Compound & Space group & System & Theory & Remark & Result \\
\hline
Co & P63/mmc & step along [0001] on the (10-10) surface, unreconstructed, terrace ending in a close pair of planes, one layer high, from the vicinal (3-1-20) surface with terraces 6.1 Å wide, second lowest-energy edge termination in PBEsol, whose least coordinated atom is Co with 5 neighbours & r²SCAN+rVV10 on rescaled PBEsol geometries & such dipoles came out smaller than the few measured ones & step dipole moment per period (positive if it lowers the work function) 0.345 D \\
reaction SiH3Cl* → SiH2Cl* + H* on Si-terminated PtSi(011) (axes b < a < c) precovered with 3.8 CH2CHCH2 per nm² & - & slab area 1.58 × 10⁻¹⁴ cm² per cell & RPBE//rev-vdW-DF2 & the reactant is unbound in this method, so this means little & activation barrier from the adsorbed reactant 0.78 eV \\
amorphous InGaZnO_x (In/Ga/Zn molar ratio 3/1/2) & - & In atom (bonded to 6 O; 3.77 Å from the defect) at an O vacancy holding one H (charge -1; as H on metal; the missing O was bonded to 1 In and 2 Zn; nearest metals Zn at 1.8 Å, Zn at 2.0 Å, In at 2.1 Å, In at 3.3 Å and Ga at 3.4 Å) & DFT-r2SCAN & not checked against measurements; a learned potential made the glass; it may ionize in a larger cell; metals trap two of the electrons, and in HSE06 such forms are almost never as stable as charge +1; without the cell's charged background, about 0.2 eV higher per unit of positive charge; with the core hole its sign may differ & initial-state In 1s binding-energy shift (relative to its element's mean in the defect-free film) -0.27 eV; initial-state In 1s binding-energy shift (relative to the same atom without the defect) -0.34 eV \\
GaN (0001) face bearing NH$_{3}$ on one in four first-layer Ga atoms and NH$_{2}$ on all the others, once it has adsorbed 5.7 HCl/nm² & - & reaction HCl(g) → HCl(surface, split or whole), periodic surface cell, 1.05 nm² in area & HSE06//r²SCAN+rVV10 & not checked against measurements; a rebuilt layer, which a real surface needn't reach; the polar slab has an unscreened field & mean reaction energy (from zero up to this coverage) -1.43 eV; mean reaction energy (from 3.8 per nm² up to this coverage) -1.61 eV \\
trigonal YOF & - & As incorporated on the F sublattice & DD-RSH-CAM & a further charge may be stable & highest stable charge 6 e \\
(101) face of alpha-cristobalite (SiO$_{2}$) bearing 4.9 NH$_{2}$ groups per square nanometer & - & surface N atom (bonded to H and Si, and to Al of the adsorbate; level with the adsorbate-free surface's top heavy atom) beside the adsorbed product of the step N-H* + AlCl3 → N-AlCl2* + HCl, surface coverage 0.61 nm⁻² & r²SCAN ΔSCF on r²SCAN+rVV10 geometries & its lab check passed, but had no case like this; one of several forms of this termination; the surface is metastable, as it has a lower form; the product may have lower forms & core-level N 1s binding energy (from the vacuum level of the adsorbate-free surface, calibrated to one measured line) 401.89 eV \\
Al1 N1 & - & Ga incorporated on the Al sublattice neighboring an Al-site vacancy, charge -2, spin 1/2, about Cs symmetry, nucleus: Al with 4 N at 1.86 to 1.90 Å, 1.86 Å from the atom with the most spin, mean of 2 alike & r²SCAN on HSE06 geometries & - & quadrupole coupling eQVzz/h of ²⁷Al 3.57 MHz; net spin on the atom (in its Voronoi cell) -0.002 electrons \\
wurtzite ZnO, clean (10-10) surface & - & ordered monolayer of the carboxylic acid C7H5F9O2 (R-COOH → RCOO* + H*, R = 1H,1H,2H,2H-perfluorohexyl, H* on a surface anion), Γ = 1.99 molecules nm⁻², 1/cell & r²SCAN+rVV10 on rev-vdW-DF2 geometries & this kind of calculation missed its lab check; such changes were mostly too negative & change in work function on coating (the step in the vacuum level, with no band bending) 0.16 eV \\
rhombohedral Bi$_{2}$Te$_{3}$ & R-3m, no. 166 & Co in an interstitial position & DFT-HSE06 & a lower state may be missing; a further charge may be stable; this method missed its lab check & highest stable charge 2 e; lowest stable charge 0.00 e \\
clean Al(111) surface & - & band of the antisymmetric C-H stretch of CH2 bonded to C and Ru (2 modes per cell) at the reacting site after the step Ru(dmbd)(CO)3 → Ru(dmbd)(CO)2* + CO* (dmbd = 2,3-dimethylbutadiene), computational cell 1.1 nm² in area & rev-vdW-DF2 & the product may have lower forms & mean length of the stretching bonds 1.094 Å \\
C1 W1 & P-6m2, no. 187 & unsupported (0001) film with a thickness of 1.28 nm, made, 9 atomic layers thick, W-terminated top and bottom, top side covered with 6.8 ordered H adatoms per nm² & DFT-r2SCAN & not checked against measurements & adsorption energy per H atom (against ½ H2, negative if bound, without zero-point energy) -0.81 eV \\
aqueous cleavage of the Sn-O bond of Sn(OH)3-OIn(OH)2(H2O) (a cluster model of an oxide of In, Ga, Zn or Sn, such as IGZO or ITO) by acid hydrolysis with H3O⁺ & - & hydrolysis reaction, 3 additional explicit waters, etchant concentration 1 mol/L & PBE0-D3(BJ)/SMD//B3LYP-D4 & this method missed its lab check; includes the metal's uptake of water; the metal may hold too few waters; forms with a further bridge, which can be much lower, were left out & Gibbs energy of the reactant complex relative to the separated reactants (25 °C) -104.2 kJ/mol; Gibbs energy of the transition state relative to the separated reactants (Sn-O breaks and H transfer, 25 °C) -56.1 kJ/mol; Gibbs energy of the product complex relative to the separated reactants (25 °C) -80.8 kJ/mol \\
fully strained Al$_{0.25}$Ga$_{0.75}$N epilayer on GaN(0001) & - & Ga atom (bonded to 4 N at 1.94 to 1.96 Å; 3.4 Å from the defect's centre; 1.6 Å into the GaN from the interface at the N face (000-1) of GaN) at interstitial H (charge +1; 2.8 Å into the GaN from the interface at the N face (000-1) of GaN) in a stack & r²SCAN ΔSCF on HSE06 geometries & atoms' shifts narrowly missed their lab check; one small model of the interface; the alloy is an ordered stand-in & core-level Ga 2p binding-energy shift (relative to the same atom without the defect) 0.35 eV \\
clean Ru(0001) surface & - & band of the N-C stretch of CH3 bonded to N (one mode per cell) at the reacting site after the step NMe2* → NMe* + CH3* (earlier: NMe2 is adsorbed alone), computational cell 1.0 nm² in area & rev-vdW-DF2 & not checked against measurements; the product may have lower forms & infrared intensity (per cell, field normal to the surface) 5.9 km/mol \\
fluorinated m-HfO$_{2}$(-111), F areal density 18.3 × 10¹⁴ cm⁻² & - & ligand transfer F* + Al(CH3)3 → CH3* + AlF(CH3)2, which hands CH3 to a top Hf atom (originally bonded to 5 F and 3 O; already with 1 CH3 in place of as many F), periodic surface cell, 1.31 nm² in area & RPBE//r²SCAN+rVV10 & not checked against measurements; a surface atom is also pulled from its site; the product has a lower form; the starting surface has a lower form; the surface is metastable, as it has a lower form & reaction energy (from the separated reactants to the separated products) -0.46 eV; desorption energy of the gaseous product 0.84 eV \\
clean Mo(110) surface & - & band of the C-H stretch of CH3 bonded to two Mo and Pt (the 2nd highest in wavenumber of 3 such; one mode per cell) at the reacting site after the step Pt(MeCp)Me3 → Pt(MeCp)Me2* + Me*, computational cell 1.1 nm² in area & DFT-PBEsol & not checked against measurements; other bonds also changed, which the equation doesn't show; the product may have lower forms & infrared intensity (per cell, field normal to the surface) 0.2 km/mol \\